Calculated properties

## aqueous-phase scission of the silicon–germanium bond in SiH2(GeH3)-GeH3 (a molecular model for SiGe) by the HF2⁻ ion, 6 additional explicit H₂O, etchant at 1 mol L⁻¹, associative reaction path
ωB97M-V/C-PCM//B3LYP-D4 results
remark: this method missed its lab check; in ωB97M-V/SMD it lies below a neighboring minimum, so is no barrier from that side
fourth transition-state free energy with respect to infinitely separated reactants (hydrogen transfer, 25 °C): 69.8 kJ/mol

## gaseous BMe2(NH3), name: amminedimethylboron
binary-encounter-Bethe (BEB) theory on G0W0 levels//ωB97X-D3(BJ) results
remark: not checked against measurements
Maxwellian-averaged ionization rate coefficient at an electron temperature of 2 eV: 1.9e-15 m³/s
Maxwellian-averaged ionization rate coefficient at an electron temperature of 3 eV: 7.3e-15 m³/s
Maxwellian-averaged ionization rate coefficient at an electron temperature of 5 eV: 2.9e-14 m³/s
Maxwellian-averaged ionization rate coefficient at an electron temperature of 10 eV: 1.1e-13 m³/s

## In-Ga-Zn oxide (amorphous, 3:2:1 metal atomic ratio), In atom (bonded to 6 O; 3.49 Å from the defect) at an O vacancy holding one H (charge -1; as H on metal; the missing O was bonded to 2 In and 1 Ga; nearest metals In at 1.9 Å, In at 2.1 Å, Ga at 2.4 Å, Ga at 3.3 Å and Ga at 3.4 Å)
LAK on r2SCAN geometries results
remark: such values missed their lab check, which had only other elements; a learned potential made the glass; it may ionize in a larger cell; metals trap two of the electrons, and in HSE06 such forms are almost never as stable as charge +1
¹¹⁵In NQCC (C_Q): -294 MHz

## CoSi2, open step along [11-2] on the (111) surface, fluorite structure, unreconstructed, terrace ending in a whole Si-Co-Si layer, one layer high, from the vicinal (597) surface with terraces 13.2 Å wide, third lowest-energy edge termination in PBEsol at midway chemical potentials, whose least coordinated atom is Co with 4 neighbours, with 1 fewer Si atom per period than the crystal and its terraces would have
r2SCAN+rVV10 on rescaled PBEsol geometries results
remark: such dipoles came out smaller than the few measured ones
step dipole moment per repeat unit (positive when it reduces the work function): 0.861 D

## bare Al(100), one impact of a neutral 25 eV Ar atom, incident along the normal, aimed at a point 0.1 Å from the highest Al atom, on a line that passes 0.10 Å from Al at the top and 1.90 Å from Al 2.1 Å below the top, slab at 0 K, at the moment of the greatest force on the projectile
RPBE on r2SCAN geometries results
remark: not checked against measurements; one trajectory, not a mean
potential energy with respect to the substrate at rest and the projectile at infinite separation: 11.61 eV

## organosilicate glass (SiCOH) with CH2 as a quarter of its bridges (modelled as Si32C16O48H32), reaction Si-C + HBr → Si-Br + H-C of one molecule with one Si-C bond, at one 1.84 Å bond picked as typical, with the attacked Si bonded to 3 O and 1 C, and the leaving C to 2 H and 2 Si at angles of 110°, 110° and 110° to the bond, in the product
r2SCAN+rVV10 results
remark: the glass is a bond-switching model
Bader charge on the attacked Si atom: 3.13 e
Bader charge on the leaving C atom: -0.73 e
net atomic charge of the molecule's Br from Bader analysis: -0.70 e
transferred-H Bader charge: 0.02 e

## aqueous-phase rupture of the Si–O linkage by the HF/H3O⁺ pair in titanium silicate modeled as the cluster SiF3-OTi(OH)3, reactants plus 3 explicit H2O, preformed etchant complex conc. 1 M, associative mechanism, alt. to lowest path found
LC-ωPBE-D3(BJ)/SMD//B3LYP-D4 results
remark: this method missed its lab check; the metal has fewer neighbors than in many solids, so may react far more easily than its film; the metal may hold too few waters; forms with a further bridge, which can be much lower, were left out
overall free-energy barrier ΔG‡ (25 °C, largest climb from the reactants or any earlier minimum): 34.6 kJ/mol

## melt-quenched amorphous InGaZnO4 (quench rate 270 K/ps), Ga atom (bonded to 5 O; 3.80 Å from the defect) at an O vacancy with one H 4.0 Å away (charge +1; as H on metal; the missing O was bonded to 1 In and 2 Zn; the metals nearest to the vacant site are Zn at 1.8 Å, In at 2.2 Å, Zn at 2.3 Å, In at 2.8 Å and Ga at 3.1 Å)
r2SCAN results
remark: not checked against measurements; a learned potential made the glass; includes a lasting rearrangement of the glass; without the cell's charged background, about 0.2 eV higher per unit of positive charge; with the core hole its sign may differ
Ga 1s binding energy shift without final-state effects, relative to the Ga average in the defect-free film: -0.22 eV
Ga 1s binding energy shift in the initial-state approximation, relative to the same atom without the defect: -0.11 eV